K2MnBr6 (space group I4/m) by r2SCAN+rVV10 => calculated band gap 0.8 eV